DFT results

Compound  Symmetry  Case  Method  Remark  Calculated band gap [eV]  experimental value
HgCd2Mg2Te5  #160  under biaxial strain of -3.6% in the (0001) plane  HSE06 hybrid DFT  -  1.34  -
NbMg5O6  #12  -  HISS  doubtful: a missing or small moment may come from starting with too little spin, or none  0.00  -
zinc aluminum selenide (ZnAl2Se4)  #121  ε_biax = +2% in the (110) plane, all other strains zero  MN15-L  -  2.73  unstrained ZnAl2Se4 (I-4): band gap 3.5 eV (single crystal, 298 K)
SnGa2MgN4  #121  -  LC-ωPBE  -  7.56  -
MgAgAs-type PtTiGe  -  under an applied pressure of 6 GPa  ωB97X  -  5.77  -
RhFe2Cr  #139  -  DFT (PBEsol)  doubtful  0.00  -
Cd2SSe  #160  under biaxial strain of +1.5% in the (0001) plane  MS1  -  1.10  -
CdCs2GeCl6  #225  -  WC  -  1.68  -
Ga2InAg  #25  -  DFT (PBEsol)  -  0.00  -
L12 Au3Pt  -  -  HSE06 hybrid DFT  -  0.00  -
AlGaNAs  #156  -  AM05  -  0.00  -
TiZr3O8  #215  under biaxial strain of +0.8% in the (001) plane  HSEsol  -  5.05  -
Be4CsP2As  #123  -  PBEsol+D3(BJ)  -  0.19  -
tetragonal barium metatitanate  -  under biaxial strain of -1.6% in the (110) plane  DFT (PBEsol)  -  1.85  unstrained BaTiO3 (P4mm): band gap 3.4 eV
Al4GaSb2As3  #160  -  HSE06 hybrid DFT  -  0.65  -
Lu2BiSbO6  R3  -  DSH  -  5.43  -